Simulation summary

DFT (r2SCAN) run on CsSbSe2 in P-1, no spin finished: enthalpy of formation = -0.83 eV/atom